Computed values

Task: estimate the PBEsol ΔSCF on r2SCAN+rVV10 geometries result for a C atom (bonded to H, O and 2 C; one of 4 alike) of intact adsorbed Ti(OiPr)4 on HfO2(-111) (monoclinic, hydroxylated, 2.3 terminal OH nm⁻² + 2.3 bridging OH nm⁻²) (coverage 0.57 × 10¹⁴ cm⁻²) (remark: its lab check passed, but had no case like this).
Answer: core-level C 1s binding energy (from the vacuum level of the adsorbate-free surface, calibrated to one measured line) 291.22 eV

Task: estimate the DLPNO-CCSD(T)/CBS//B3LYP-D4 plus ωB97M-V/SMD solvation with no outer waters result for the complexation reaction [Pt(NH3)(OH)4(H2O)] + NH3 ⇌ [Pt(NH3)2(OH)4] + H2O in aqueous medium (remark: not checked against measurements, and ωB97M-V/SMD's mean absolute error on binding constants is 9.3 log units).
Answer: log10 of the equilibrium constant at 25 °C 13.6

Task: estimate the r²SCAN result for a Zn atom (bonded to 4 O; 3.66 Å from the defect) (the higher in coupling of 2 such) at interstitial H (charge +1; as a hydroxyl; nearest metals Zn at 2.3 Å, Zn at 2.4 Å, Zn at 2.5 Å, Zn at 2.8 Å and In at 3.3 Å) in amorphous In-Zn oxide (In:Zn = 1:3) (remark: such values missed their lab check; a learned potential made the glass; includes a lasting rearrangement of the glass).
Answer: quadrupole coupling C_Q of ⁶⁷Zn 24.1 MHz and field-gradient asymmetry η 0.17

Q: What does r2SCAN+rVV10 give for the reaction Sn(OH)* + 3 F* → Sn vacancy + SnF3(OH)(g) at a top Sn atom (originally bonded to 6 F) on SnF4(001) (1.65 nm² cell) (remark: not checked against measurements)?
A: The desorption energy of the etch product is 4.77 eV.